Simulation summary

Q: What does r²SCAN+rVV10 give for EuK$_{5}$P$_{4}$Ta (Cc)?
A: The magnetisation is 0.25 T.

Q: What does r2SCAN give for PdAg4Au5 (P4/mmm)?
A: The colour CIELAB (L*) is 87, the colour CIELAB (a*) is -2, the colour CIELAB (b*) is 21 and the colour CIELAB (C*) is 21.

Task: estimate the r2SCAN result for KNbSe$_{2}$ (P6$_{3}$/mmc).
Answer: energy above hull 28 meV/atom, cohesive energy 4.27 eV/atom and density 5.25 g/cm³

Q: What does r²SCAN shifted to the HSE06 gap give for S$_{5}$Sm$_{2}$Zr (Pnma)?
A: The refractive index at long wavelengths is 2.81, the electronic permittivity is 7.89, the refractive index at 589 nm is 3.07, the birefringence at long wavelengths is 0.082, the birefringence at 589 nm is 0.136 and the onset of direct absorption at 1 per μm is 2.45 eV.